- m-HfO₂, Liᵢ defect, charge 0, spin 1/2, about C1 symmetry, nucleus: Hf with 7 O at 2.05 to 2.23 Å, 3.3 Å from the atom with the most spin: PBEsol on HSE06 geometries (remark: hardly checked against measurements for such a metal; this charge is never the stable one; the orbital term is left out, and may be large; the isotropic part lacks core polarization) Hf-177 isotropic HFCC 17.3 MHz, axial part (A∥ − A_iso)/2 of the ¹⁷⁷Hf hyperfine tensor -1.05 MHz